{"formula": "polar orthorhombic (Pca21) HfO2 with La on 6.25% of the cation sites, Ce on 3.12% of the cation sites and compensating vacancies on 1.56% of the O sites", "case": "stress-free, one quasi-random Hf29La2CeO63 cell, single domain, axis 1 the long one and 3 along the polarization as counted from fluorite", "xc": "HSE", "remark": "not checked against measurements", "elastic constant C11 [GPa]": 329, "elastic constant C22 [GPa]": 381, "elastic constant C33 [GPa]": 384, "elastic constant C23 [GPa]": 128, "elastic constant C13 [GPa]": 99, "elastic constant C12 [GPa]": 127}
{"formula": "amorphous Ga2O3", "case": "Ga atom (neighbours O at 1.81, 1.87, 1.97 and 2.17 Å; nearest metal Ga at 2.98 Å; 1.86 Å from the defect) at an O vacancy (charge +1; the missing O was bonded to 3 Ga; nearest metals Ga at 1.7 Å, Ga at 1.9 Å, Ga at 2.5 Å, Ga at 3.0 Å and Ga at 3.5 Å)", "xc": "HSE06 on r2SCAN geometries", "remark": "a learned potential made the glass; this form is never the stable one in HSE06", "integrated s spin density within the atom's PAW sphere [electrons]": 0.034, "p spin population ρp inside the atom's PAW sphere [electrons]": 0.061, "d spin density integrated over the atom's PAW sphere [electrons]": 0.014}
{"formula": "the gas-phase dissociative ionization e⁻ + Mo(NtBu)F2 → MoF2 + NtBu⁺ (rearranged) + 2 e⁻", "xc": "ωB97M-V//ωB97X-D3(BJ)", "remark": "not checked against measurements", "0 K thermochemical threshold energy [eV]": 10.78}
{"formula": "amorphous In-Ga-Zn oxide (In:Ga:Zn = 1:3:2)", "case": "O atom (bonded to 2 Ga and 2 Zn at 1.89 to 2.16 Å), defect-free, quenched sample 2", "xc": "HSE06 on r2SCAN geometries", "remark": "such values missed their lab check; a learned potential made the glass", "¹⁷O C_Q [MHz]": 3.98}
{"formula": "layered hexagonal GaN doped with 29.2 cat% Sc, held flat", "case": "σ = 0, single SQS configuration, Ga34Sc14N48", "xc": "r²SCAN", "remark": "not checked against measurements", "energy relative to the wurtzite-type (B4) structure [meV per formula unit]": 246.2}
{"formula": "the gas-phase reaction Hf(NEt2)(OMe)3 → Hf(NEt2)(OMe)2 + OMe", "xc": "ωB97M(2)//PBE0-D3(BJ)", "remark": "not checked against measurements", "bond dissociation energy at 298 K (as an enthalpy) [kJ/mol]": 487.3}
{"formula": "clean tungsten (110) surface", "case": "tetrakis(dimethylamido)hafnium adsorbed on a full inhibitor layer of trimethoxy(propyl)silane (bound by Si(nPr)(OMe)3 → SiC5H13O2* + CH2O* + ½ H2; 2.0 per nm²), A = 1.48 nm² per cell", "xc": "transition-state theory on rev-vdW-DF2//r2SCAN+rVV10", "remark": "not checked against measurements; the inhibitors move aside, over an unknown barrier; with estimated vibrations", "log10 of the molecular desorption rate constant in s⁻¹ at 150 °C": 11.7}
{"formula": "low-density a-InGaZnO4 (ρ = 5.24 g/cm³)", "case": "O atom (neighbours Ga at 1.80 Å (which has 3 O), Zn at 1.93 Å (4 O), Zn at 1.95 Å (4 O); 2.88 Å from the defect) at an O vacancy holding two H (charge 0; as two H on metals; the missing O was bonded to 2 Ga and 1 Zn; nearest metals Ga at 1.7 Å, Ga at 1.9 Å, Zn at 3.4 Å, In at 3.9 Å and Ga at 4.1 Å)", "xc": "r²SCAN", "remark": "such values missed their lab check; a learned potential made the glass", "¹⁷O C_Q [MHz]": -4.94, "EFG asymmetry parameter η": 0.83}
{"formula": "Al at the Σ13 (31-40)[0001] symmetric tilt grain boundary in hcp Ru", "case": "substituting for Ru 2.5 Å from the boundary plane, one solute atom per 0.83 nm²", "xc": "r²SCAN", "remark": "this method missed its lab check", "energy change on moving the solute from a substitutional site in bulk Ru to the segregation site [eV]": -0.28}
{"formula": "Mo-substituted ZnO (P63mc, Zn-site dopant fraction 2.78%, dopant concentration 1.2×10²¹ cm⁻³)", "case": "periodic impurity array (q = 0), undoped r2SCAN latt. params., site sym. 3m, w/o SOC", "xc": "LAK on r2SCAN geometries", "remark": "the same calculation in HSE06 missed its lab check", "shift of the absorption onset to higher energy on filling the rigid bands of the undoped host with as many electrons [eV]": 1.856, "Drude effective mass of the dopant-free host with as many conduction electrons, modelled with rigid bands [m0]": 0.561, "bare plasma energy for the same number of electrons in the rigid bands of the undoped host [eV]": 2.40}
{"formula": "Co", "sg": "P63/mmc", "case": "cleavage through a sheet of V on Co sites in the (0001) plane, 4.78 V per nm² or 1 per 4 primitive cells of the plane, neutral cell, cut between atomic planes 1.98 Å apart", "xc": "r2SCAN on rescaled PBEsol geometries", "remark": "the same calculation in PBEsol missed its lab check", "change in relaxed work of separation per V atom (bulk-to-surface segregation energy, negative if embrittling) [eV]": 0.03, "relative shift of the relaxed separation work from the pure-crystal value [%]": 0.5}
{"formula": "vanadium disilicide (VSi2)", "sg": "#180", "case": "unsupported 0.74-nm-thick nanosheet with (10-10) faces, made, atomic layers: 11, termination: Si on both faces, as-cut spacing to next Si layer: 0.64 Å", "xc": "PBEsol on rescaled r2SCAN geometries", "Fermi-level DOS per atom [states/(eV atom)]": 0.537}